DFT results

formula	space group	theory	result
C18H22N2O6	C2	r2SCAN+rVV10 shifted to the HSE06 gap	refractive index at 589 nm for light polarized along b 1.57; refractive index at 589 nm in a direction 31° from the a axis 1.67; index of refraction at 589 nm for light polarized 52° from the c-axis 2.29
monoclinic Na₂Nb₄O₁₁	Cc	r2SCAN shifted to the HSE06 gap	refractive index at 589 nm in a direction 7° from the a axis 2.22; refractive index at 589 nm for light polarized along b 2.30; refractive index approximately perpendicular to (001) at a wavelength of 589 nm 2.35
monoclinic Rb₂PbZrSe₄	P2/m	r2SCAN+rVV10 shifted to the HSE06 gap	refractive index approximately perpendicular to (001) at a wavelength of 589 nm 2.65; refractive index at 589 nm for light polarized along b 3.34; refractive index at 589 nm in a direction 3° from the a axis 4.16
rhombohedral GaPCl	R-3m	r2SCAN+rVV10 shifted to the HSE06 gap	ordinary index n_o at 589 nm (E ⊥ c) 2.55; real part of the refractive index for E ∥ c at 589 nm 2.50